1. NbW$_{2}$Mo$_{8}$ (C2/m), (100) facet: r2SCAN surface energy 3.4 J/m^2
2. Mg$_{3}$MoO$_{6}$ (R3): r2SCAN κ$_{L}$ along the highest-κ direction at 600 K (r2SCAN, BTE) 3.57 W/m·K
3. CaMg4Ga2 (P42/mnm): r2SCAN G-modulus 15 GPa, modulus of elasticity in tension 40 GPa
4. MgAl$_{2}$SiN$_{4}$ (Pmn2$_{1}$), temperature: 900, bands: hse06, carriers: holes, doping: 19: r2SCAN's bands fitted to HSE06's (with spin-orbit coupling) bandgap of the input band structure (HSE06 with SOC) 5.69 eV
5. Ba$_{3}$Pd$_{6}$In$_{5}$ (Immm): linear response in PBEsol, with spin-orbit coupling λ with SOC 0.47
6. Zr$_{6}$RuBi$_{2}$ (P$\bar{6}$2m): r2SCAN compression modulus 113 GPa
7. ScAsTe (P4/nmm): r2SCAN density 6.12 g/cm3, E$_{hull}$ (compound itself excluded from the hull) 73 meV/atom, cohesive energy (E$_{coh}$) 4.14 eV per atom, DOS at E$_{F}$ 0.32 per eV per atom
8. tetragonal TlInSe2 (I4/mcm): r2SCAN+rVV10 compression modulus 32 GPa